formula & symmetry & method & result \\
\hline
cubic lithium sulphide & - & HSEsol & computed smallest direct gap 5.341 eV \\
Cu$_{2}$InGaS$_{4}$ & I-4 & MACE-MPA-0 (machine-learned potential) & lowest optical phonon at the zone centre (negative if imaginary) 75.68 cm⁻¹ \\